| Compound | Symmetry | System | Functional | Remark | Electron band mass [mₑ] |
|---|---|---|---|---|---|
| Mg4Zr3TiO12 | P-1 | - | DFT-r2SCAN | doubtful | 1.36 |
| GeSe (germanium monoselenide) | R-3m, rhombohedral | freestanding sheet, 2L | MVS | - | 0.31 |
| ReSTe | P-1, triclinic | - | r²SCAN+D3(BJ) | doubtful: two programs disagree under rVV10 | 0.72 |
| InAl4AsPSb3 | Cm | - | DFT-r2SCAN | doubtful | 0.33 |
| InGaSe₃ | Cmc2₁, orthorhombic | - | r²SCAN+D3(BJ) | - | 0.15 |
| Sn₂OFBr | Cmme, orthorhombic | - | DFT-r2SCAN | - | 0.33 |
| ThPbI₅Br | Cc, monoclinic | - | DFT-r2SCAN | doubtful | 0.83 |
| CaMoO₄ (calcium molybdate) | P4/nbm, tetragonal | - | WC | - | 1.75 |
| LaY₃O₆ | Cm, monoclinic | - | MS-PBEl | doubtful | 1.08 |
| AgBiF₄ | I4₁md, tetragonal | - | DFT-r2SCAN | - | 2.32 |
| Cs₂Tl₃Cl₅ | C2/m, monoclinic | - | SG4 | - | 0.84 |
| Pb₂Sn₂SeTe₃ | R-3m, rhombohedral | - | DFT-r2SCAN | doubtful | 0.13 |
| InGaAl3P5 | R3m | - | LAK | - | 0.39 |
| WMoS₃Se | C2/m, monoclinic | freestanding sheet, 3L | r²SCAN+rVV10 | - | 0.49 |
| ordered AlAs₀.₆Sb₀.₄ | R3m, rhombohedral | - | DFT (LDA) | - | 0.09 |
| WSSe | Pnnm | - | r²SCAN+D3(BJ) | doubtful | 0.50 |
| Ba₂HfS₂Se₂ | I4/mmm, tetragonal | - | r²SCAN+rVV10 | - | 0.27 |
| Y2ScIn3Se6 | C2/m | - | DFT-r2SCAN | doubtful | 0.82 |
| Sr₂Bi₂O₂Te₃ | C2/m, monoclinic | - | HISS+SOC | doubtful | 0.25 |
| Se3S | P1 | - | HSE06+D3(BJ) | - | 0.67 |
| Fr₂SnI₄ | I4/mmm, tetragonal | - | HISS+SOC | - | 0.15 |
| Mg₂Zn₃Se₂Te₃ | R3m, rhombohedral | - | DFT-PBEsol | - | 0.12 |
| RbScO2 | I-42d | - | DFT (LDA) | - | 0.45 |
| Sr3SSe2 | Immm | - | rSCAN | doubtful | 0.40 |